{"compound": "Ir3Si", "space_group": "No. 140", "method": "the RPA on the rivals' mixture (on r2SCAN's orbitals)", "energy relative to the competing phase assemblage in the random-phase approximation [meV atom⁻¹]": 9}
{"compound": "CuSrP", "space_group": "No. 194", "method": "r2SCANh", "calculated band-gap energy [eV]": 0.46}
{"compound": "BiLa2N", "space_group": "No. 129", "method": "r2SCAN+rVV10", "E_form [eV per atom]": -1.52}
{"compound": "Ir7FeSr24O48", "space_group": "No. 2", "method": "r²SCAN", "E_form [eV per atom]": -2.31}